Simulation summary

Compound, Space group, System, Method, Remark, Result
Ti3VC2, P63/mmc, -, DFT (PBEsol), "doubtful: the cells may differ in a second way, such as a distortion that only some of them made, so their differences needn't come from the stated change", density of states N(E) averaged over approximately EF ± 0.4 eV 0.730 states/eV per atom
IrPdZnSn, "I4̄m2, #119", "(100) slab, 6.2 Å film", SevenNet-0 (machine-learned potential), -, surface energy per unit area 0.90 J/m^2